Within PET-OMAD-S (machine-learned potential), neutral antisite Cu on the Al sublattice (site 2 of 3) in CuAl5 [P-6m2] (24-atom cell, Cu-rich growth conditions) is found to have an E_form of -0.02 eV.
MnFePt6Ni [Fmm2] was studied in DFT-HSE06 (remark: doubtful: it includes the strain energy of another functional's geometry), where its alloy formation enthalpy from the Fmmm parent compounds Mn2Pt6Ni and Fe2Pt6Ni equals -3.568 meV atom⁻¹.
Within HISS, a P-on-N substitution in Fe2CoCuN [P4/mmm] (1/8 substitution) is found to have a net spin magnetic moment per cell of 57.48 Bohr magnetons and a largest local spin magnetic moment μ_spin of 2.990 Bohr magnetons.
Within DFT-HSE06, a (110)-oriented Bi3Te2Se2 surface [C2/m] (film thickness 8.3 Å) is found to have an electron affinity of 4.17 eV.
A Ga-on-Fe substitution in Heusler Co2FeSi (1/8 substitution) was studied in DFT-r2SCAN, where its electronic DOS in a window of about ±0.4 eV centered on the Fermi energy equals 0.234 states/eV per atom, its electron spin polarization in an energy window around EF equals 20.44 %, its net spin magnetic moment per cell equals 42.97 Bohr magnetons and its largest local spin magnetic moment μ_spin equals 3.111 Bohr magnetons.
Within PBEsol+D3(BJ), Sb substituting for Ge in Ba4GeTeI2 [P2/m] (1 in 4) (remark: doubtful: it includes the strain energy of another functional's geometry) is found to have a substitutional energy of -1.13 eV.
a (100)-oriented SrMnNiAs2 surface [I-4m2] (film thickness 6.0 Å) was studied in DFT-r2SCAN, where its work function Φ equals 3.76 eV.
Within r2SCAN+D3(BJ), Te substituting for Cu in orthorhombic CuGeO3 [Pmma] (1 in 8) (remark: not the ground state) is found to have a largest local spin magnetic moment μ_spin of 0.691 Bohr magnetons.
Within DFT-HSE06, a (11-20)-oriented iridium monoboride surface [P-6m2] (film thickness 13.6 Å) is found to have an electronic DOS in a window of about ±0.2 eV centered on the Fermi energy of 0.297 states/eV per atom.
A neutral Si-site vacancy in Y3Si [Pnma] (32-atom cell, Y-rich growth conditions) was studied in PET-OMAD-S (machine-learned potential), where its E_form equals 0.73 eV.
a (100)-oriented WRuNi2 surface [I4/mmm] (film thickness 5.4 Å) was studied in WC, where its computed VBM–CBM gap equals 0.00 eV.
Li3AcAsP [C2/m] was studied in DFT-r2SCAN, where its directionally averaged hole effective mass (harmonic mean) equals 0.400 m₀, its Hill-averaged shear modulus GH equals 40.63 GPa, its Young's modulus E in the Hill approximation equals 97.08 GPa, its alloy formation enthalpy from the P-3m1 parent compounds Li3AcP2 and Li3AcAs2 equals 2.190 meV atom⁻¹, its Voigt-Reuss-Hill Poisson ratio ν_VRH equals 0.195 and its polycrystalline longitudinal sound velocity equals 4.658 km/s.
Within r2SCANh, Y3CuSiSe7 [P6_3] is found to have a computed largest energy gap near the Fermi level of 2.457 eV and a computed HOMO-LUMO gap of 2.457 eV.
Mg5Zn2In [Fmmm] was studied in DFT-PBEsol, where its electronic DOS in a window of about ±0.4 eV centered on the Fermi energy equals 0.373 states/eV per atom.
Within DFT-HSE06, a (001)-oriented IrPt8 surface [I4/mmm] (film thickness 3.9 Å) is found to have a work function Φ of 5.74 eV.
A neutral Sc-site vacancy in ScAu4 [C2/m] (30-atom cell, Sc-rich growth conditions) was studied in DFT-PBEsol, where its E_form equals 3.92 eV.